Calculated properties

r²SCAN+rVV10 run on freestanding (112)-oriented tetragonal HfO2 (P42/nmc) thin film with a thickness of 8 cation layers, hkl relative to a 3.6 Å × 3.6 Å × 5.2 Å cell, unpassivated (remark: not checked against measurements; it may have no barrier to the lower form; only metastable) finished: surface energy (mean of both faces) = 2.09 J/m², energy relative to the bulk monoclinic (P21/c) phase = 720.0 meV per cation, energy above the lowest structure found for this film = 86 meV per cation, magnitude of the difference between its faces' vacuum levels = 0.03 eV
r²SCAN+rVV10 run on freestanding (001)-oriented tetragonal ZrO2 (P42/nmc) thin film with a thickness of 2 cation layers, hkl relative to a 3.6 Å × 3.6 Å × 5.2 Å cell, unpassivated (remark: not checked against measurements) finished: surface energy (mean of both faces) = 1.53 J/m², energy relative to the bulk monoclinic (P21/c) phase = 1291.8 meV per cation, energy of the crystal that it was cut from relative to the bulk monoclinic (P21/c) phase = 60.9 meV per cation, magnitude of the difference between its faces' vacuum levels = 0.00 eV
PBEsol on r²SCAN+rVV10 geometries run on free-standing (-111) slab of monoclinic (P21/c) Hf0.5Zr0.5O2 with 5 cation layers, ordering: alternating Hf/Zr planes, biaxial strain: +3%, adsorbates: none (remark: not checked against measurements) finished: surface energy (mean of both faces, relative to the equally strained crystal) = 1.24 J/m², energy relative to the bulk monoclinic (P21/c) phase without strain = 438.0 meV per cation, energy of the equally strained crystal that it was cut from relative to the bulk monoclinic (P21/c) phase without strain = 76.5 meV per cation, magnitude of the difference between its faces' vacuum levels = 0.01 eV
r²SCAN on r²SCAN+rVV10 geometries run on (110)-cut slab of alpha-PbO2-type TiO2 (Pbcn) with 2 cationic layers and vacuum on both sides, hkl relative to a 4.5 Å × 5.5 Å × 4.9 Å cell, unpassivated (remark: not checked against measurements) finished: surface energy (mean of both faces) = 1.01 J/m², magnitude of the difference between its faces' vacuum levels = 0.00 eV